DFT results

| formula | theory | remark | result |
|---|---|---|---|
| Zn(C2H5)F/W(110) | rev-vdW-DF2 | this method missed its lab check on binding energies; an adsorbate has partly split | harmonic free energy of adsorption at 10 Pa (200 °C) -0.88 eV; harmonic free energy of adsorption at 10 Pa (300 °C) -0.65 eV; harmonic free energy of adsorption at 10 Pa (400 °C) -0.41 eV |
| SiHOC(CH3)(CHC(CH3)(O))* on Ru(10-15) | r2SCAN+rVV10//rev-vdW-DF2 | the same calculation in rev-vdW-DF2 missed its lab check; a bond is so stretched that an adsorbate may be little more than its pieces; some starts fell apart, so it may be short-lived | formation energy (against CH4(g), H2O(g), SiH4(g) and H2(g)) 1.03 eV |